Simulation summary

According to PBEsol on HSE06 geometries, the mean line of the regular N atoms inside the amorphous Si4O5N2 in a stack of Si4O5N2 film on the Si(001) substrate (remark: one small model of the interface) has a standard deviation of the initial-state N 1s core-level shift across atoms of 0.24 eV.